* Si(111) slab with a single H atom adsorbed on every top-layer atom, band of the symmetric Hf-Cl stretch of Cl bonded to Hf (one mode per cell) at the reacting site after the step Si-H* + HfCl4 → Si-HfCl3* + HCl, 1.2 nm² cell: rev-vdW-DF2 (remark: not checked against measurements; the product may have lower forms) infrared intensity (per cell, field normal to the surface) 11 km/mol
* hydroxylated (101) face of α-cristobalite SiO$_{2}$ with 4.9 OH nm⁻² present as single silanols, band of the bend of OH bonded to Si (mixed with the motion of the slab's own bonds; Si-O stretch of OH bonded to Si; the higher in wavenumber of 2 such; 5 modes per cell) at the reacting site before the step O-H* + MoOCl4 → O-MoOCl3* + HCl, 1.6 nm² cell: r²SCAN+rVV10 (remark: not checked against measurements) infrared intensity (per cell, field normal to the surface) 190 km/mol